Computed values

| compound | system | theory | remark | per-atom dissociation energy of the supported cluster into isolated adatoms [eV] | E_(N−1) + E1 − EN (adsorbed clusters and isolated adatom) [eV] | per-atom energy with the bulk metal as zero [eV] | energy released per atom on forming the adsorbed cluster from free gas-phase atoms (positive if exothermic) [eV] |
|---|---|---|---|---|---|---|---|
| Mo_2 cluster on α-cristobalite SiO2(101) with 4.9 Si-CH3 groups per nm² | lowest-energy isomer identified, without surface reaction | rev-vdW-DF2 | the same calculation in r2SCAN+rVV10 missed its lab check; rests on an intact structure that is metastable against reacting with the surface | 2.18 | 4.37 | 4.35 | 2.41 |